Calculated properties

We ran PBEsol on HSE06 geometries on the Sc_Al–Nᵢ complex in wurtzite AlN (charge 0, spin 1/2, about Cs symmetry, nucleus: N with 4 Al at 1.87 to 1.90 Å, 2.74 Å from the atom with the most spin, mean of 2 alike) and found that its a_iso(¹⁴N) is 8.96 MHz, its axial part b of the ¹⁴N hyperfine interaction (A∥ = a_iso + 2b) is 2.33 MHz and its spin density integrated over the atom's Voronoi cell is 0.045 electrons.